Formula	Symmetry	Case	Method	Result
La2Cu2Pb	Cmmm, #65	(111) surface	r2SCAN	work function 3.4 eV
TmNb3MoS8	P63/mmc	(0001) surface	RPBE	adsorption energy of whole CO2 in RPBE -0.87 eV
Cs2TaVN4	F-43m, #216	-	r2SCAN	formation energy -1.0 eV per atom
Nd3BeAlS7	P63, #173	-	r2SCAN	formation energy -1.9 eV per atom